Compound & System & Theory & Remark & Result \\
\hline
the gas-phase ion-pair formation e⁻ + BEt2Cl → BEt2⁺ + Cl⁻ + e⁻ & - & CCSD(T)//ωB97X-D3(BJ) & not checked against measurements & 0 K thermochemical threshold energy 7.76 eV \\
polar o-HfO₂ with 6.25% of the cations replaced by Ti & stress-free, one quasi-random Hf30Ti2O64 cell, uniform polarization reversal through the tetragonal structure & r2SCAN+rVV10 & - & cell volume per cation at the saddle point 33.11 Å^3; calculated band-gap energy (at the transition state) 3.63 eV \\